First-principles data

r²SCAN run on FePd4Pt4 (#139) finished: elastic constant (C11) = 345 GPa, elastic constant (C12) = 127 GPa, elastic constant (C13) = 186 GPa, elastic constant (C33) = 278 GPa, elastic constant (C44) = 103 GPa, elastic constant (C66) = 49.8 GPa
r2SCAN+rVV10 run on MgMn3Se4 (#31) finished: energy above hull = 32 meV/atom, cohesive energy = 3.91 eV/atom, density = 4.18 g/cm³